bare MgO(100) slab, etch step *Mg + *OH + HCl(g) → *Mg-Cl + H2O(g) (HCl turning OH into H2O; once the site has reacted with 1 HCl), simulation cell of 1.41 nm² by r2SCAN+rVV10 → Mg-Cl distance at the transition state (a bond that the reaction forms) 2.51 Å, O-H distance at the transition state (a bond that the reaction forms) 1.20 Å, scissile Cl–H bond length in the transition structure 1.58 angstrom, O-Mg distance at the transition state (a bond that the reaction breaks, shortest of 5) 2.29 Å, O-Mg distance at the transition state (a bond that the reaction breaks, longest of 5) 2.87 Å, TS imag. freq. (lower limit) 280 cm^-1